First-principles data

Formula	Theory	log₁₀ of the island density N in cm⁻²	Fraction of the seed layer still exposed at 1 ML [%]
rhodium homoepitaxy on the (100) surface at a growth temperature of 530 K and a growth rate of 0.05 ML/s	PBE barriers and bonds in kinetic Monte Carlo	12.68	12.0